Calculated properties

Li3Np2PuSe6 in C2/m by HSE06 → calculated least direct gap 1.59 eV